Computed values

orthorhombic AgIn2SbTe2(010) surface in #36, 11.8 Å thick film; HISS (remark: doubtful: it includes the strain energy of another functional's geometry); E_surf: 0.2 J m⁻²
cubic AgAuCaSr(110) surface in #216, 10.5 Å thick film; HISS (remark: doubtful: it includes the strain energy of another functional's geometry); E_surf: 0.5 J m⁻²
tetragonal Al4Ir2NiRu(110) surface in #99, 4.2 Å thick film; hybrid DFT (HSE06) (remark: doubtful: it includes the strain energy of another functional's geometry); E_surf: 2.4 J m⁻²
hexagonal BCLi(11-20) surface in #194, 5.5 Å thick film; vdW-DF-cx (remark: doubtful: it includes the strain energy of another functional's geometry); E_surf: 3.0 J m⁻²
marcasite-type OsTe2(010) surface, 6.4 Å thick film; N12; E_surf: 1.0 J m⁻²
hexagonal Ba2Cu6P3(10-10) surface in #189, 13.3 Å thick film; DFT (r2SCAN); E_surf: 0.6 J m⁻²
La3In2Ga2 in C2/m, (010) surface, 10.4 Å film; DFT (r2SCAN); E_surf: 1.0 J m⁻²
Co3Ag2Cu2 in R3m, (11-20) surface, 5.2 Å film; EAM (force field); E_surf: 1.5 J m⁻²
cubic AlMgPdPt(110) surface in #216, 8.7 Å thick film; r2SCAN+SOC (remark: doubtful: it includes the strain energy of another functional's geometry); E_surf: 1.2 J m⁻²
orthorhombic Br4CsGa(100) surface in #62, 12.2 Å thick film; AM05; E_surf: 0.0 J m⁻²
tetragonal Al2NiTi(110) surface in #123, 10.0 Å thick film; MACE-MPA-0 (machine-learned potential); E_surf: 1.7 J m⁻²
monoclinic CdMgSSe(010) surface in #6, 18.7 Å thick film; DFT (PBEsol); E_surf: 0.5 J m⁻²
rhombohedral STeZn2(11-20) surface in #160, 4.0 Å thick film; PET-OMat-S (machine-learned potential); E_surf: 0.1 J m⁻²
tetragonal MoRu2Ti3(101) surface in #123, 11.6 Å thick film; DFT (LDA) (remark: doubtful: it includes the strain energy of another functional's geometry); E_surf: 3.1 J m⁻²
MgHfPt2Sb2 in I-42d, (110) surface, 11.1 Å film; DFT (r2SCAN); E_surf: 1.3 J m⁻²
BaSrAgBi in F-43m, (110) surface, 5.7 Å film; DFT (PBEsol); E_surf: 0.5 J m⁻²
trigonal BiNiTe(11-20) surface in #156, 4.0 Å thick film; DFT (r2SCAN); E_surf: 0.5 J m⁻²
GaAl4PSb4 in Imm2, (100) surface, 4.3 Å film; DFT (r2SCAN); E_surf: 0.5 J m⁻²
MnP-type IrSi(010) surface in #62, 4.9 Å thick film; DFT (LDA) (remark: doubtful: it includes the strain energy of another functional's geometry); E_surf: 2.5 J m⁻²
tetragonal Co2CuZr3(110) surface in #123, 9.0 Å thick film; DFT (PBEsol); E_surf: 1.7 J m⁻²
orthorhombic AuFrSe(100) surface in #63, 7.3 Å thick film; hybrid DFT (HSE06); E_surf: 0.1 J m⁻²
orthorhombic FeNb8(010) surface in #69, 4.8 Å thick film; DFT (PBEsol); E_surf: 2.6 J m⁻²
Ca2Au2AsSb in P3m1, (11-20) surface, 6.8 Å film; DFT (r2SCAN) (remark: doubtful: it includes the strain energy of another functional's geometry); E_surf: 0.6 J m⁻²
hexagonal AsN2PV4(11-20) surface in #187, 7.5 Å thick film; r2SCAN+SOC (remark: doubtful: it includes the strain energy of another functional's geometry); E_surf: 1.7 J m⁻²
trigonal Cu2Pt(10-10) surface in #164, 9.2 Å thick film; DFT (r2SCAN); E_surf: 1.9 J m⁻²
orthorhombic AsNbP2Ta2(010) surface in #38, 19.9 Å thick film; vdW-DF (remark: doubtful: it includes the strain energy of another functional's geometry); E_surf: 2.4 J m⁻²
Ti4InSnC2 in P-6m2, (11-20) surface, 7.8 Å film; HSE12s (remark: doubtful: it includes the strain energy of another functional's geometry); E_surf: 2.3 J m⁻²
orthorhombic Ni5Ru(010) surface in #59, 15.0 Å thick film; PET-OMat-S (machine-learned potential); E_surf: 2.2 J m⁻²
Fe2Sb3 in R-3c, (10-11) surface, 10.4 Å film; PET-OMat-S (machine-learned potential); E_surf: 1.0 J m⁻²
AgCu2Al4 in R-3m, (10-11) surface, 12.0 Å film; DFT (r2SCAN); E_surf: 1.2 J m⁻²
tetragonal Ir4RuY5(101) surface in #123, 13.3 Å thick film; DFT (LDA) (remark: doubtful: it includes the strain energy of another functional's geometry); E_surf: 2.4 J m⁻²
rhombohedral Ru4Ti3Zn(11-20) surface in #166, 6.4 Å thick film; hybrid DFT (HSE06) (remark: doubtful: it includes the strain energy of another functional's geometry); E_surf: 2.6 J m⁻²